Q: What does r2SCAN meta-GGA give for a Zn atom (bonded to 3 O and 1 H; to 4 O without the defect; 2.04 Å from the defect) at interstitial H (charge -1; as H on metal; nearest metals Ga at 1.6 Å, Zn at 2.0 Å, Ga at 2.7 Å, Ga at 2.8 Å and Zn at 3.0 Å) in a-InGaZnO₄ obtained at a quenching rate of 3 K ps⁻¹ (remark: not checked against measurements; a learned potential made the glass; usually not the lowest form at this charge; without the cell's charged background, about 0.2 eV higher per unit of positive charge; with the core hole its sign may differ)?
A: The Zn 1s binding energy shift without final-state effects, relative to the Zn average in the defect-free film is 0.53 eV and the initial-state Zn 1s core-level binding energy shift relative to the same atom in the defect-free structure is 0.17 eV.